DFT results

- zinc-blende indium(III) phosphide, (110) facet, 4.2 Å film: HSE06@PBE calculated smallest direct gap 2.510 eV; vs experiment: bulk InP (F-43m): band gap = 1.35 eV (300 K)